r²SCAN + Kubo-Greenwood on PBEsol geometries gives randomly placed interstitial O atoms in hexagonal Ti (P6_3/mmc, No. 194) (c = 3.1/100 per lattice site, no phonons, direction-averaged) (remark: not checked against measurements; the extrapolation to zero broadening is over 20% unsure) a residual resistivity ρ0 of 32.2 uOhm cm and a specific residual resistivity of the defects ρ0/c of 10 μΩ cm per % of sites.
PBEsol + Kubo-Greenwood predicts that randomly placed interstitial O atoms in trigonal Ni2Al3 (P-3m1, No. 164) (12.0 per 100 host sites, initial site from a DFT search, static lattice, directionally averaged) (remark: not checked against measurements; the interstitials may not be on their most stable site; another site could change it twofold or more; many interstitials left their starting site; not fully relaxed) has a residual resistivity ρ0 of 138 uOhm cm and a specific residual resistivity of the defects ρ0/c of 12 μΩ cm per % of sites.
PBEsol + Kubo-Greenwood predicts that amorphous-phase CuAl2 (melt-and-quench structure, atoms held fixed) (remark: the same calculation in r2SCAN missed its lab check on glasses; a learned potential made the glass) has a residual resistivity ρ0 of 34.9 uOhm cm.
PBEsol + Kubo-Greenwood gives randomly placed Lu atoms on Al sites in Al3Lu (Pm-3m) (5.8 per 100 lattice sites, or 8% of the Al sites, atoms at rest, averaged over directions) (remark: not checked against measurements) a residual resistivity ρ0 of 70.9 uOhm cm and a specific residual resistivity of the defects ρ0/c of 12 μΩ cm per % of sites.
PBEsol + Kubo-Greenwood predicts that antisite disorder in RuSi (Pm-3m) (long-range order parameter 0.91, where 1 is ordered and 0 random, atoms at rest, averaged over directions) (remark: not checked against measurements) has a residual resistivity ρ0 of 113 uOhm cm.
LDA + Kubo-Greenwood on PBEsol geometries gives amorphous-phase Mo72N18O10 (melt-and-quench structure, atoms held fixed) (remark: the same calculation in r2SCAN missed its lab check on glasses; a learned potential made the glass) a residual resistivity ρ0 of 147 uOhm cm.
PBEsol + Kubo-Greenwood gives randomly placed Al vacancies in Al3Ta (I4/mmm) (D022 structure, 6.2 per 100 lattice sites, or 8% of the Al sites, atoms at rest, averaged over directions) (remark: not checked against measurements; unreliable and perhaps mostly an artifact, as the method gives even the perfect crystal a sizable resistivity; the host has few or slow carriers, so it may be off severalfold; spin-orbit coupling, which is left out, would probably raise it) a residual resistivity ρ0 of 134 uOhm cm and a specific residual resistivity of the defects ρ0/c of 21 μΩ cm per % of sites.
r²SCAN + Kubo-Greenwood on PBEsol geometries gives randomly placed interstitial N atoms in cubic Al (Fm-3m, No. 225) (c = 12.0/100 per lattice site, no phonons, direction-averaged) (remark: not checked against measurements) a residual resistivity ρ0 of 43.2 uOhm cm and a specific residual resistivity of the defects ρ0/c of 3.6 μΩ cm per % of sites.
LDA + Kubo-Greenwood on PBEsol geometries predicts that amorphous-phase Al2Ti (melt-and-quench structure, atoms held fixed) (remark: the same calculation in r2SCAN missed its lab check on glasses; a learned potential made the glass) has a residual resistivity ρ0 of 180 uOhm cm.
PBEsol + Kubo-Greenwood gives randomly placed Zr atoms on Al sites in tetragonal Al3Zr (I4/mmm, No. 139) (Strukturbericht D023, 12.0 defects/100 lattice sites = 16% of Al sites, directional average without thermal displacements) (remark: not checked against measurements) a residual resistivity ρ0 of 160 uOhm cm and a specific residual resistivity of the defects ρ0/c of 13 μΩ cm per % of sites.
r²SCAN + Kubo-Greenwood on PBEsol geometries gives randomly placed B atoms on Si sites in cubic NiSi2 (Fm-3m, No. 225) (9% of Si sites, equivalent to 5.8 per 100 total lattice sites, no thermal vibrations, isotropic average) (remark: not checked against measurements; the extrapolation to zero broadening is over 20% unsure; may be somewhat high, as the method gives the perfect crystal a resistivity too) a residual resistivity ρ0 of 8.3 uOhm cm and a specific residual resistivity of the defects ρ0/c of 1.4 μΩ cm per % of sites.
r²SCAN + Kubo-Greenwood on PBEsol geometries gives randomly placed Mo atoms on Al sites in cubic RuAl (Pm-3m, No. 221) (6% of Al sites, equivalent to 2.8 per 100 total lattice sites, no thermal vibrations, isotropic average) (remark: not checked against measurements) a residual resistivity ρ0 of 15.0 uOhm cm and a specific residual resistivity of the defects ρ0/c of 5.3 μΩ cm per % of sites.